DFT results

TiSiC2 in R3m, -1% biaxial strain in the (0001) plane by PBEsol (remark: without LO-TO splitting) → top zone-centre optical mode 760 cm^-1